r2SCAN meta-GGA run on langasite-type Sr3Ga3NbSi2O14, at a temperature of 600 K finished: lattice thermal conductivity = 1.3 W/(m K), isotopically pure lattice thermal conductivity = 1.3 W/(m K), lattice thermal conductivity in 100 nm grains = 1.2 W/(m K), lattice thermal diffusivity = 0.45 mm²/s, isochoric heat capacity = 2.84 MJ/(m³ K), heat capacity weighted anharmonic linewidth percent of frequency = 6.8
r2SCAN+U run on AlMoO4 in Cmmm, at a temperature of 600 K finished: lattice thermal conductivity (a) = 10 W/(m K), lattice thermal conductivity (b) = 8.2 W/(m K), lattice thermal conductivity (c) = 11 W/(m K)